Simulation summary

Crystal & Space group & System & Theory & Remark & Surface formation energy [J m⁻²] \\
\hline
Al2 In1 P3 (010) surface & Cc & 5.9 Å film & HSE06 & - & 0.91 \\
In1 Lu1 O3 (100) surface & Pnma & 11.4 Å film & r2SCAN+D4 & - & 1.61 \\
TaRh2 & I41/amd & (001) surface, 17.9 Å film & LDA & doubtful: it includes the strain energy of another functional's geometry & 3.03 \\
ordered K₂.₅Li₀.₅Sb (101̄0) surface & R3̄m & 5.1 Å film & optB88-vdW & - & 0.41 \\
As1 Ba1 Mn2 P1 (100) surface & I4mm & 3.8 Å film & PBEsol & - & 1.29 \\
Fe1 Sb1 V1 (101̄0) surface & P6₃/mmc & 11.3 Å film & r2SCAN+rVV10 & doubtful: it includes the strain energy of another functional's geometry & 1.10 \\
In2Ga3P4As & Cm & (010) surface, 6.0 Å film & PBEsol & - & 0.77 \\
Au1 Cu1 Sn1 (110) surface & F4̄3m & 8.6 Å film & HSE06 & doubtful: it includes the strain energy of another functional's geometry & 0.75 \\